Simulation summary

[rev-vdW-DF2] Al(N(CH3)2)3 adsorbed on Al/Ni-terminated NiAl(110) precovered with 6.1 Cl per nm², surface cell area 1.64 nm² (remark: the search may have missed a lower arrangement of the layer): d(Al_ads–Ni_surf), shortest = 2.41 Å, shortest bond from adsorbate Al to surface Al = 2.86 Å, d(N_ads–Al_surf), shortest = 2.04 Å, d_max(Al-N) within the adsorbate = 2.00 Å, d_max(C-N) within the adsorbate = 1.49 Å
[rev-vdW-DF2] AlCl₃(ads) on Ni(111) (remark: some starts fell apart, so it may be short-lived): d(Al_ads–Ni_surf), shortest = 2.35 Å, d(Cl_ads–Ni_surf), shortest = 2.34 Å, d_max(Al-Cl) within the adsorbate = 2.26 Å